Calculated properties

Formula; Symmetry; Case; Method; Remark; Result
orthorhombic CaCuIn₂; Cmcm; neutral Ca vacancy (V(Ca)), at the Ca-rich extreme; r2SCAN meta-GGA; -; energy of formation 2.15 eV
gallium antimonide (GaSb); -; Hfᵢ migration, +1 charge state, unpaired electrons: 3; HSE06 hybrid DFT; If the spin changes on the way, to 1 unpaired electrons, the barrier in r2SCAN could be as low as 1.19 eV; three-dimensional diffusion barrier 1.68 eV